Relaxed structures from a DFT study of Cl at the coincidence interface of Ru(0001) with two sheets of graphene

They can include metastable forms and reference structures, such as a clean host or a free molecule. Learned potentials proposed many of the starting structures, and made any amorphous part.

A periodic cell (ClRu96), relaxed in r2SCAN+rVV10:
97
Lattice="10.7872 0 0 -5.3936 9.342 0 0 0 12.7525" pbc="T T T"
Ru -0.152 1.471 0.962
Ru 2.844 1.471 0.964
Ru -1.392 3.916 1.029
Ru 4.084 3.916 1.029
Ru 1.348 4.066 0.962
Ru -4.047 8.517 1.03
Ru 5.393 1.549 1.053
Ru 8.088 1.548 1.053
Ru 6.74 3.888 1.052
Ru -2.695 6.231 1.052
Ru 0.006 6.233 1.053
Ru 2.688 6.233 1.053
Ru 5.388 6.231 1.053
Ru -1.343 8.567 1.053
Ru 1.347 8.564 1.057
Ru 4.036 8.568 1.053
Cl 1.345 2.336 2.284
Ru 4.082 0.757 3.21
Ru 6.74 0.785 3.186
Ru 9.398 0.758 3.21
Ru 5.418 3.124 3.19
Ru 8.06 3.123 3.189
Ru -1.371 5.47 3.189
Ru 1.346 5.495 3.21
Ru 4.064 5.469 3.19
Ru 6.739 5.45 3.189
Ru -2.694 7.759 3.19
Ru -0.008 7.782 3.185
Ru 2.699 7.783 3.184
Ru 5.385 7.759 3.189
Ru 1.346 0.496 3.3
Ru -0.248 3.257 3.298
Ru 2.941 3.255 3.298
Ru -0.011 1.552 5.337
Ru 2.704 1.552 5.337
Ru 5.399 1.556 5.321
Ru 8.081 1.557 5.322
Ru 1.346 3.903 5.337
Ru 6.74 3.897 5.332
Ru -2.702 6.226 5.332
Ru -0.005 6.236 5.322
Ru 2.698 6.236 5.321
Ru 5.394 6.227 5.332
Ru -1.346 8.557 5.321
Ru 1.346 8.563 5.302
Ru 4.038 8.558 5.321
Ru -1.387 3.913 5.388
Ru 4.08 3.914 5.388
Ru -4.047 8.521 5.388
Ru 1.346 0.78 7.441
Ru 4.046 0.777 7.431
Ru 6.739 0.773 7.435
Ru 9.432 0.777 7.431
Ru -0.001 3.114 7.441
Ru 2.693 3.114 7.44
Ru 1.346 5.454 7.43
Ru 6.739 5.45 7.448
Ru 0.002 7.788 7.436
Ru 2.69 7.788 7.436
Ru 5.403 3.11 7.45
Ru 8.077 3.111 7.451
Ru -1.353 5.462 7.45
Ru 4.045 5.462 7.451
Ru -2.69 7.778 7.451
Ru 5.382 7.778 7.451
Ru -0.002 1.557 9.556
Ru 2.695 1.557 9.556
Ru 5.399 1.556 9.556
Ru 8.081 1.557 9.556
Ru -1.356 3.896 9.559
Ru 1.346 3.894 9.556
Ru 4.049 3.896 9.559
Ru 6.74 3.896 9.565
Ru -2.7 6.227 9.565
Ru -0.005 6.235 9.556
Ru 2.698 6.234 9.556
Ru 5.394 6.227 9.565
Ru -4.047 8.557 9.559
Ru -1.346 8.559 9.557
Ru 1.347 8.564 9.559
Ru 4.039 8.558 9.556
Ru 4.069 0.764 11.626
Ru 9.411 0.764 11.625
Ru 1.346 5.48 11.626
Ru 1.346 0.765 11.655
Ru 6.74 0.777 11.678
Ru -0.014 3.122 11.655
Ru 2.707 3.122 11.655
Ru 5.397 3.114 11.676
Ru 8.082 3.114 11.677
Ru -1.353 5.457 11.677
Ru 4.046 5.456 11.677
Ru 6.74 5.451 11.693
Ru -2.696 7.78 11.677
Ru -0.001 7.787 11.678
Ru 2.694 7.786 11.678
Ru 5.388 7.78 11.677

A periodic cell (ClRu95), relaxed in r2SCAN+rVV10:
96
Lattice="10.7872 0 0 -5.3936 9.342 0 0 0 12.7525" pbc="T T T"
Cl 0.013 1.552 0.557
Ru 5.399 1.544 1.072
Ru 2.764 1.553 1.09
Ru 8.034 1.553 1.09
Ru -1.376 3.935 1.089
Ru 1.387 3.936 1.09
Ru 4.052 3.885 1.076
Ru 6.746 3.886 1.077
Ru -2.686 6.223 1.072
Ru 0.006 6.216 1.075
Ru 2.698 6.224 1.071
Ru 5.399 6.22 1.077
Ru -4.013 8.502 1.09
Ru 4.024 8.503 1.091
Ru -1.346 8.559 1.074
Ru 1.358 8.558 1.074
Ru 1.355 0.771 3.231
Ru 4.058 0.77 3.209
Ru 6.741 0.77 3.21
Ru 9.443 0.772 3.23
Ru 0.005 3.108 3.229
Ru 2.691 3.103 3.193
Ru 5.398 3.109 3.207
Ru 8.105 3.102 3.194
Ru -1.345 5.449 3.208
Ru 1.356 5.45 3.209
Ru 4.052 5.442 3.207
Ru 6.745 5.443 3.207
Ru -2.687 7.773 3.208
Ru 0.005 7.778 3.198
Ru 2.698 7.773 3.209
Ru 5.399 7.789 3.195
Ru 2.704 1.549 5.328
Ru 8.095 1.549 5.329
Ru 0.006 1.551 5.304
Ru 5.4 1.552 5.328
Ru -1.342 3.887 5.326
Ru 1.353 3.887 5.327
Ru 4.05 3.884 5.324
Ru 6.749 3.885 5.323
Ru -2.692 6.221 5.328
Ru 0.006 6.221 5.326
Ru 2.704 6.22 5.327
Ru 5.4 6.223 5.324
Ru -4.037 8.556 5.327
Ru -1.343 8.556 5.325
Ru 1.354 8.556 5.326
Ru 4.049 8.557 5.327
Ru 1.355 0.772 7.446
Ru 9.444 0.771 7.446
Ru 0.006 3.109 7.446
Ru 2.702 3.108 7.435
Ru 5.4 3.111 7.449
Ru 8.095 3.108 7.435
Ru 4.053 5.442 7.45
Ru 6.747 5.442 7.449
Ru 0.006 7.779 7.447
Ru 5.399 7.777 7.436
Ru 4.053 0.772 7.452
Ru 6.746 0.771 7.452
Ru -1.343 5.444 7.451
Ru 1.355 5.444 7.451
Ru -2.689 7.778 7.451
Ru 2.701 7.779 7.451
Ru 0.007 1.55 9.555
Ru 2.709 1.553 9.567
Ru 5.4 1.553 9.568
Ru 8.092 1.553 9.569
Ru -1.347 3.888 9.568
Ru 1.36 3.889 9.568
Ru 4.05 3.884 9.57
Ru 6.75 3.885 9.572
Ru -2.692 6.22 9.568
Ru 0.006 6.224 9.571
Ru 2.705 6.22 9.568
Ru 5.401 6.223 9.57
Ru -4.038 8.55 9.568
Ru -1.339 8.555 9.571
Ru 1.353 8.555 9.571
Ru 4.051 8.551 9.569
Ru 1.413 0.739 11.665
Ru 9.388 0.739 11.668
Ru 4.053 0.771 11.692
Ru 6.745 0.771 11.692
Ru 2.706 3.11 11.704
Ru 5.399 3.108 11.695
Ru 8.092 3.109 11.705
Ru 0.006 3.175 11.667
Ru -1.343 5.445 11.693
Ru 1.355 5.444 11.693
Ru 4.052 5.443 11.694
Ru 6.747 5.443 11.695
Ru -2.69 7.777 11.693
Ru 0.006 7.778 11.696
Ru 2.702 7.777 11.693
Ru 5.398 7.774 11.705

A periodic cell (C64ClRu90), relaxed in r2SCAN+rVV10 with the first 45 atoms held:
155
Lattice="9.4387 2.3355 0 -6.7419 7.0064 0 -5.3935 1.557 21.6788" pbc="T T T"
C 0.652 2.34 15.32
C -6.762 7.011 15.32
C -4.403 7.597 15.32
C -5.752 7.985 15.275
C -1.706 1.754 15.358
C -3.054 2.145 15.386
C -0.696 2.728 15.373
C 3.01 2.925 15.358
C 1.661 3.314 15.373
C -3.391 3.509 15.397
C 5.372 3.507 15.397
C -4.739 3.899 15.386
C 4.023 3.898 15.386
C -5.076 5.262 15.358
C 3.686 5.261 15.397
C -6.424 5.65 15.373
C -4.065 6.236 15.373
C -8.11 7.398 15.373
C -3.393 8.57 15.373
C -1.033 4.089 15.487
C -2.381 4.481 15.474
C 1.326 4.673 15.488
C 2.339 5.649 15.474
C -2.72 5.847 15.488
C 2.005 7.013 15.487
C -2.046 8.182 15.487
C 0.319 8.764 15.488
C -1.033 9.153 15.474
C -0.021 5.062 15.56
C -0.358 6.428 15.624
C -1.71 6.819 15.56
C 0.657 7.403 15.56
Ru -3.054 1.765 18.671
Ru -7.096 4.091 18.667
Ru -4.411 4.089 18.671
Ru -1.71 4.089 18.667
Ru 1.001 4.087 18.668
Ru 3.694 4.088 18.671
Ru -8.449 6.44 18.668
Ru -5.756 6.429 18.675
Ru -3.065 6.421 18.668
Ru -0.358 6.428 18.653
Ru -7.097 8.766 18.675
Ru -4.402 8.759 18.675
Ru -1.707 8.768 18.667
Ru -0.349 0.201 1.158
Ru -1.7 2.538 1.153
Ru 1 2.539 1.165
Ru 3.697 2.537 1.159
Ru 6.391 2.536 1.16
Ru -3.045 4.871 1.173
Ru -0.351 4.872 1.159
Ru 2.349 4.873 1.159
Ru 5.045 4.873 1.152
Ru -4.392 7.208 1.156
Ru -1.698 7.207 1.159
Ru 1.001 7.205 1.158
Ru 3.7 7.205 1.158
Ru 1.007 0.981 3.285
Ru -3.041 3.315 3.289
Ru -0.346 3.317 3.298
Ru 2.357 3.316 3.292
Ru 5.047 3.312 3.286
Ru 7.746 3.313 3.284
Ru -1.691 5.649 3.291
Ru 1.009 5.649 3.29
Ru 3.705 5.649 3.303
Ru -4.385 5.65 3.286
Ru -3.039 7.984 3.302
Ru -0.343 7.984 3.283
Ru 2.353 7.982 3.283
Ru -1.685 2.533 5.404
Ru 1.008 2.54 5.418
Ru 3.706 2.533 5.427
Ru 6.403 2.534 5.419
Ru -3.039 4.866 5.436
Ru -0.337 4.871 5.423
Ru 2.37 4.874 5.428
Ru 5.052 4.867 5.419
Ru -7.077 7.204 5.408
Ru -4.381 7.204 5.413
Ru -1.688 7.207 5.426
Ru 1.011 7.206 5.408
Ru 3.713 7.205 5.421
Ru -1.688 0.97 7.518
Ru -3.052 3.315 7.526
Ru -0.346 3.314 7.546
Ru 2.354 3.316 7.544
Ru 5.067 3.3 7.544
Ru -4.375 5.632 7.528
Ru -1.691 5.642 7.532
Ru 1.033 5.653 7.542
Ru -5.73 7.998 7.521
Ru -0.322 7.984 7.546
Ru 2.367 7.99 7.525
Ru 3.735 5.664 7.569
Ru -3.042 7.975 7.556
Ru -7.074 7.226 9.532
Ru -1.699 2.496 9.592
Ru 1.02 2.532 9.618
Ru 3.744 2.542 9.588
Ru -0.219 4.837 9.59
Ru -5.746 4.864 9.645
Ru 2.361 4.856 9.596
Ru 5.054 4.862 9.617
Ru 1.086 7.198 9.587
Ru -4.42 7.262 9.603
Ru -1.65 7.302 9.609
Ru -0.325 9.525 9.617
Cl -2.508 5.121 9.922
C -7.071 7.211 11.736
C 1.687 2.147 11.848
C 4.051 2.706 11.832
C 2.703 3.12 11.826
C 5.067 3.714 11.835
C -8.1 6.226 11.847
C -3.022 0.985 11.86
C -0.668 1.587 11.897
C -4.687 2.751 11.905
C -6.394 4.49 11.858
C 2.345 4.5 11.865
C 3.379 5.461 11.851
C -5.702 6.807 11.862
C 1.657 7.197 11.912
C -4.685 7.765 11.917
C -0.014 8.951 11.932
C -2.007 1.993 11.961
C 0.344 2.561 11.994
C -5.358 5.443 11.995
C 1.005 4.884 12.209
C -1.016 7.971 12.217
C -2.356 8.352 12.152
C -2.349 3.323 12.335
C -3.694 3.71 12.284
C 0.004 3.911 12.294
C 0.669 6.238 12.279
C -3.362 7.383 12.278
C -4.039 5.06 12.367
C -1.339 4.285 12.522
C -3.037 6.04 12.533
C -0.67 6.625 12.473
C -1.679 5.653 12.629
Ru -4.399 2.537 20.715
Ru -1.702 2.538 20.713
Ru -5.748 4.869 20.713
Ru -3.051 4.87 20.709
Ru -0.354 4.872 20.703
Ru 2.344 4.87 20.71
Ru -9.791 7.206 20.706
Ru -7.099 7.206 20.705
Ru -4.397 7.204 20.71
Ru -1.701 7.205 20.705
Ru 0.992 7.209 20.701
Ru -5.745 9.544 20.71
Ru -3.047 9.541 20.711

A periodic cell (C64ClRu90), relaxed in r2SCAN+rVV10 with the first 45 atoms held:
155
Lattice="9.4387 2.3355 0 -6.7419 7.0064 0 -5.3935 1.557 21.6788" pbc="T T T"
C 0.652 2.34 15.32
C -6.762 7.011 15.32
C -4.403 7.597 15.32
C -5.752 7.985 15.275
C -1.706 1.754 15.358
C -3.054 2.145 15.386
C -0.696 2.728 15.373
C 3.01 2.925 15.358
C 1.661 3.314 15.373
C -3.391 3.509 15.397
C 5.372 3.507 15.397
C -4.739 3.899 15.386
C 4.023 3.898 15.386
C -5.076 5.262 15.358
C 3.686 5.261 15.397
C -6.424 5.65 15.373
C -4.065 6.236 15.373
C -8.11 7.398 15.373
C -3.393 8.57 15.373
C -1.033 4.089 15.487
C -2.381 4.481 15.474
C 1.326 4.673 15.488
C 2.339 5.649 15.474
C -2.72 5.847 15.488
C 2.005 7.013 15.487
C -2.046 8.182 15.487
C 0.319 8.764 15.488
C -1.033 9.153 15.474
C -0.021 5.062 15.56
C -0.358 6.428 15.624
C -1.71 6.819 15.56
C 0.657 7.403 15.56
Ru -3.054 1.765 18.671
Ru -7.096 4.091 18.667
Ru -4.411 4.089 18.671
Ru -1.71 4.089 18.667
Ru 1.001 4.087 18.668
Ru 3.694 4.088 18.671
Ru -8.449 6.44 18.668
Ru -5.756 6.429 18.675
Ru -3.065 6.421 18.668
Ru -0.358 6.428 18.653
Ru -7.097 8.766 18.675
Ru -4.402 8.759 18.675
Ru -1.707 8.768 18.667
Ru -0.351 0.2 1.153
Ru -1.699 2.534 1.172
Ru 0.997 2.534 1.159
Ru 3.697 2.536 1.157
Ru 6.392 2.537 1.153
Ru -3.045 4.869 1.152
Ru -0.352 4.868 1.154
Ru 2.35 4.869 1.155
Ru 5.047 4.869 1.152
Ru -4.394 7.206 1.164
Ru -1.699 7.204 1.16
Ru 0.999 7.203 1.159
Ru 3.697 7.205 1.154
Ru 1.001 0.979 3.296
Ru -3.039 3.311 3.285
Ru -0.344 3.31 3.287
Ru 2.355 3.309 3.286
Ru 5.05 3.312 3.299
Ru 7.744 3.311 3.287
Ru -4.389 5.649 3.282
Ru -1.693 5.644 3.3
Ru 1.004 5.646 3.281
Ru 3.7 5.644 3.278
Ru -3.04 7.985 3.291
Ru -0.348 7.981 3.28
Ru 2.355 7.982 3.283
Ru -1.689 2.523 5.431
Ru 1.008 2.531 5.425
Ru 3.71 2.533 5.425
Ru 6.4 2.53 5.413
Ru -3.038 4.865 5.411
Ru -0.342 4.87 5.413
Ru 2.361 4.862 5.406
Ru 5.054 4.864 5.419
Ru -7.078 7.202 5.405
Ru -4.392 7.208 5.42
Ru -1.69 7.201 5.418
Ru 1.008 7.206 5.407
Ru 3.71 7.197 5.405
Ru -1.699 0.978 7.528
Ru -3.039 3.277 7.515
Ru -0.338 3.296 7.527
Ru 2.354 3.312 7.537
Ru -1.688 5.639 7.548
Ru 3.708 5.649 7.531
Ru -4.383 5.658 7.526
Ru 1.029 5.653 7.521
Ru -3.043 7.969 7.531
Ru -0.331 7.969 7.535
Ru 2.364 7.968 7.509
Ru 5.08 3.312 7.555
Ru -5.741 7.982 7.56
Ru 3.693 2.521 9.547
Ru 1.073 2.5 9.644
Ru 4.988 4.845 9.62
Ru -5.709 4.889 9.554
Ru -3.056 4.888 9.587
Ru 2.403 4.859 9.584
Ru -0.273 4.977 9.572
Ru -7.1 7.16 9.578
Ru -4.365 7.187 9.632
Ru -1.651 7.227 9.594
Ru 1.029 7.177 9.586
Ru -0.338 9.513 9.627
Cl -1.474 3.028 9.89
C -5.692 5.108 11.785
C -6.048 6.492 11.808
C 2.708 6.48 11.825
C -5.034 7.466 11.848
C -2.672 8.03 11.825
C 1.031 8.242 11.826
C -0.318 8.637 11.835
C -3.021 9.413 11.767
C 4.753 3.384 11.855
C 4.426 4.744 11.9
C 3.038 5.117 11.875
C -7.394 6.909 11.867
C 1.341 6.865 11.87
C -3.686 7.048 11.888
C -1.332 7.621 11.881
C 2.358 2.799 11.967
C -5.398 8.846 12.001
C -0.629 10.008 11.958
C 2.022 4.159 12.082
C -4.34 4.718 12.074
C -3.336 5.683 12.139
C -4.003 3.363 12.197
C 0.341 5.897 12.218
C -2.33 1.619 12.316
C 0.015 2.207 12.341
C -0.999 6.28 12.255
C -7.731 8.245 12.26
C 0.686 4.542 12.352
C -2.003 5.314 12.43
C -2.679 2.972 12.473
C -0.313 3.566 12.531
C -1.669 3.954 12.591
Ru -4.399 2.534 20.715
Ru -1.703 2.537 20.71
Ru -5.751 4.866 20.706
Ru -3.051 4.868 20.709
Ru -0.353 4.872 20.705
Ru 2.344 4.873 20.706
Ru -9.793 7.209 20.708
Ru -7.098 7.206 20.71
Ru -4.397 7.203 20.709
Ru -1.701 7.204 20.703
Ru 0.995 7.203 20.699
Ru -5.747 9.541 20.707
Ru -3.048 9.539 20.71

A periodic cell (C64ClRu90), relaxed in r2SCAN+rVV10 with the first 45 atoms held:
155
Lattice="9.4387 2.3355 0 -6.7419 7.0064 0 -5.3935 1.557 21.6788" pbc="T T T"
C 0.652 2.34 15.32
C -6.762 7.011 15.32
C -4.403 7.597 15.32
C -5.752 7.985 15.275
C -1.706 1.754 15.358
C -3.054 2.145 15.386
C -0.696 2.728 15.373
C 3.01 2.925 15.358
C 1.661 3.314 15.373
C -3.391 3.509 15.397
C 5.372 3.507 15.397
C -4.739 3.899 15.386
C 4.023 3.898 15.386
C -5.076 5.262 15.358
C 3.686 5.261 15.397
C -6.424 5.65 15.373
C -4.065 6.236 15.373
C -8.11 7.398 15.373
C -3.393 8.57 15.373
C -1.033 4.089 15.487
C -2.381 4.481 15.474
C 1.326 4.673 15.488
C 2.339 5.649 15.474
C -2.72 5.847 15.488
C 2.005 7.013 15.487
C -2.046 8.182 15.487
C 0.319 8.764 15.488
C -1.033 9.153 15.474
C -0.021 5.062 15.56
C -0.358 6.428 15.624
C -1.71 6.819 15.56
C 0.657 7.403 15.56
Ru -3.054 1.765 18.671
Ru -7.096 4.091 18.667
Ru -4.411 4.089 18.671
Ru -1.71 4.089 18.667
Ru 1.001 4.087 18.668
Ru 3.694 4.088 18.671
Ru -8.449 6.44 18.668
Ru -5.756 6.429 18.675
Ru -3.065 6.421 18.668
Ru -0.358 6.428 18.653
Ru -7.097 8.766 18.675
Ru -4.402 8.759 18.675
Ru -1.707 8.768 18.667
Ru -1.722 2.545 1.149
Ru 3.675 2.548 1.149
Ru -3.068 4.877 1.147
Ru 2.33 4.88 1.148
Ru -0.371 0.209 1.155
Ru 0.981 2.545 1.158
Ru 6.37 2.548 1.151
Ru -0.369 4.881 1.155
Ru 5.023 4.88 1.165
Ru -4.416 7.215 1.16
Ru -1.72 7.216 1.152
Ru 0.978 7.217 1.154
Ru 3.678 7.213 1.151
Ru 0.968 0.991 3.285
Ru -3.074 3.326 3.282
Ru -0.375 3.324 3.274
Ru 2.322 3.329 3.294
Ru 5.016 3.329 3.281
Ru 7.711 3.326 3.292
Ru -4.424 5.658 3.291
Ru -1.727 5.665 3.276
Ru 0.971 5.663 3.276
Ru 3.669 5.663 3.281
Ru -3.076 7.998 3.278
Ru -0.376 7.999 3.272
Ru 2.32 8.001 3.281
Ru -1.731 2.551 5.403
Ru 0.967 2.551 5.408
Ru 3.663 2.551 5.406
Ru 6.359 2.553 5.415
Ru -3.083 4.891 5.398
Ru -0.388 4.886 5.397
Ru 2.31 4.886 5.403
Ru 5.015 4.892 5.424
Ru -7.131 7.226 5.416
Ru -4.431 7.213 5.412
Ru -1.73 7.23 5.398
Ru 0.964 7.229 5.403
Ru 3.662 7.223 5.416
Ru -1.754 1.018 7.545
Ru -3.085 3.324 7.513
Ru -0.384 3.342 7.519
Ru 2.312 3.334 7.537
Ru 5.03 3.345 7.513
Ru -1.731 5.678 7.503
Ru 0.943 5.68 7.511
Ru 3.669 5.677 7.516
Ru -5.768 8.004 7.519
Ru -3.098 7.992 7.518
Ru -0.396 8.002 7.532
Ru 2.305 7.997 7.523
Ru -4.432 5.655 7.55
Ru -7.126 7.218 9.529
Ru 3.623 2.5 9.575
Ru -1.71 2.579 9.604
Ru 0.913 2.564 9.578
Ru -3.057 4.886 9.574
Ru -0.381 4.918 9.556
Ru 2.193 4.896 9.564
Ru -5.793 4.955 9.63
Ru -4.445 7.244 9.613
Ru -1.78 7.223 9.561
Ru 0.949 7.258 9.588
Ru -0.34 9.506 9.625
Cl 4.502 4.709 9.847
C -7.129 7.249 11.74
C -1.071 2.963 11.816
C -1.402 4.329 11.802
C -0.364 5.288 11.811
C -3.082 6.084 11.806
C -4.43 6.477 11.828
C -0.717 6.668 11.803
C -2.064 7.085 11.807
C 0.298 7.639 11.848
C -6.104 8.237 11.804
C 0.319 2.593 11.853
C -2.771 4.708 11.863
C -5.445 5.468 11.925
C -6.785 5.87 11.876
C -8.496 7.65 11.861
C -4.744 7.851 11.875
C -0.069 9.024 11.918
C -2.099 2.01 11.977
C 1.64 7.229 11.972
C 0.978 4.904 12.141
C -2.402 8.446 12.108
C -3.741 8.832 12.145
C 1.315 3.553 12.196
C -3.762 3.748 12.24
C 1.98 5.876 12.239
C -1.4 9.415 12.234
C -3.42 2.398 12.323
C -5.105 4.132 12.279
C 2.653 3.169 12.388
C 5.017 3.755 12.472
C 3.66 4.14 12.545
C 3.322 5.505 12.451
Ru -4.409 2.539 20.712
Ru -1.715 2.541 20.708
Ru -5.758 4.872 20.708
Ru -3.062 4.873 20.709
Ru -0.363 4.879 20.697
Ru 2.334 4.875 20.708
Ru -9.804 7.212 20.707
Ru -7.107 7.211 20.706
Ru -4.409 7.209 20.707
Ru -1.708 7.208 20.696
Ru 0.98 7.207 20.699
Ru -5.756 9.547 20.707
Ru -3.058 9.546 20.709

A periodic cell (C64Ru91), relaxed in r2SCAN+rVV10 with the first 45 atoms held:
155
Lattice="9.4387 2.3355 0 -6.7419 7.0064 0 -5.3935 1.557 21.6788" pbc="T T T"
C 0.652 2.34 15.32
C -6.762 7.011 15.32
C -4.403 7.597 15.32
C -5.752 7.985 15.275
C -1.706 1.754 15.358
C -3.054 2.145 15.386
C -0.696 2.728 15.373
C 3.01 2.925 15.358
C 1.661 3.314 15.373
C -3.391 3.509 15.397
C 5.372 3.507 15.397
C -4.739 3.899 15.386
C 4.023 3.898 15.386
C -5.076 5.262 15.358
C 3.686 5.261 15.397
C -6.424 5.65 15.373
C -4.065 6.236 15.373
C -8.11 7.398 15.373
C -3.393 8.57 15.373
C -1.033 4.089 15.487
C -2.381 4.481 15.474
C 1.326 4.673 15.488
C 2.339 5.649 15.474
C -2.72 5.847 15.488
C 2.005 7.013 15.487
C -2.046 8.182 15.487
C 0.319 8.764 15.488
C -1.033 9.153 15.474
C -0.021 5.062 15.56
C -0.358 6.428 15.624
C -1.71 6.819 15.56
C 0.657 7.403 15.56
Ru -3.054 1.765 18.671
Ru -7.096 4.091 18.667
Ru -4.411 4.089 18.671
Ru -1.71 4.089 18.667
Ru 1.001 4.087 18.668
Ru 3.694 4.088 18.671
Ru -8.449 6.44 18.668
Ru -5.756 6.429 18.675
Ru -3.065 6.421 18.668
Ru -0.358 6.428 18.653
Ru -7.097 8.766 18.675
Ru -4.402 8.759 18.675
Ru -1.707 8.768 18.667
Ru -0.357 0.202 1.167
Ru -1.708 2.538 1.167
Ru 0.99 2.538 1.167
Ru 3.688 2.539 1.168
Ru 6.383 2.539 1.165
Ru -3.055 4.872 1.165
Ru -0.359 4.874 1.167
Ru 2.34 4.874 1.164
Ru 5.036 4.873 1.159
Ru -4.403 7.209 1.167
Ru -1.705 7.21 1.167
Ru 0.991 7.207 1.167
Ru 3.688 7.208 1.167
Ru 0.991 0.981 3.304
Ru -3.055 3.317 3.3
Ru -0.358 3.316 3.299
Ru 2.34 3.319 3.296
Ru 5.037 3.318 3.3
Ru 7.732 3.316 3.296
Ru -4.401 5.651 3.296
Ru -1.705 5.651 3.298
Ru 0.992 5.652 3.298
Ru 3.689 5.651 3.3
Ru -3.054 7.989 3.299
Ru -0.358 7.988 3.299
Ru 2.341 7.987 3.299
Ru -1.709 2.537 5.434
Ru 0.993 2.541 5.429
Ru 3.688 2.542 5.434
Ru 6.384 2.542 5.433
Ru -3.057 4.872 5.433
Ru -0.357 4.872 5.429
Ru 2.343 4.872 5.432
Ru 5.036 4.874 5.431
Ru -7.103 7.21 5.429
Ru -4.401 7.206 5.429
Ru -1.707 7.21 5.43
Ru 0.993 7.21 5.429
Ru 3.691 7.207 5.434
Ru -5.75 7.987 7.541
Ru -1.703 0.981 7.565
Ru -3.043 3.319 7.565
Ru -0.364 3.316 7.556
Ru 2.339 3.315 7.564
Ru 5.033 3.306 7.565
Ru 0.994 5.65 7.573
Ru -4.403 5.653 7.564
Ru -1.708 5.651 7.573
Ru 3.681 5.66 7.565
Ru -3.05 7.995 7.556
Ru -0.356 7.99 7.573
Ru 2.344 7.981 7.556
Ru 0.964 2.538 9.602
Ru -3.067 4.885 9.62
Ru -0.364 4.885 9.583
Ru 2.337 4.854 9.621
Ru 5.037 4.873 9.575
Ru -7.085 7.183 9.603
Ru -4.386 7.232 9.601
Ru -1.69 7.209 9.584
Ru 0.986 7.196 9.583
Ru -0.338 9.551 9.621
Ru 3.704 2.539 9.658
Ru -1.714 2.551 9.658
Ru -5.755 4.858 9.657
C -4.398 2.53 11.798
C -5.412 6.614 11.832
C -7.095 8.372 11.831
C -4.731 8.951 11.832
C -1.704 1.756 11.863
C 0.664 2.364 11.856
C 3.025 2.919 11.864
C -3.373 3.515 11.893
C 5.382 3.485 11.895
C -5.076 5.249 11.865
C 3.675 5.261 11.899
C -6.785 6.995 11.858
C -4.375 7.571 11.856
C -2.015 3.129 11.962
C -6.108 4.294 11.969
C 2.658 4.302 11.956
C -3.694 4.875 11.952
C -9.461 7.754 11.953
C -2.373 9.508 11.965
C 0.329 3.714 12.203
C -7.787 6.03 12.205
C -3.037 7.186 12.2
C -1.012 4.098 12.262
C 1.331 4.683 12.287
C -2.7 5.834 12.282
C 1.99 7.013 12.268
C -2.035 8.155 12.261
C 0.312 8.749 12.286
C -1.361 5.445 12.477
C 0.998 6.036 12.482
C -0.694 7.784 12.478
C -0.352 6.422 12.595
Ru -4.403 2.536 20.716
Ru -1.707 2.539 20.713
Ru -5.754 4.87 20.713
Ru -3.055 4.87 20.711
Ru -0.358 4.873 20.706
Ru 2.34 4.872 20.711
Ru -9.798 7.208 20.711
Ru -7.103 7.207 20.713
Ru -4.402 7.205 20.713
Ru -1.705 7.206 20.706
Ru 0.989 7.207 20.707
Ru -5.75 9.545 20.713
Ru -3.051 9.541 20.713
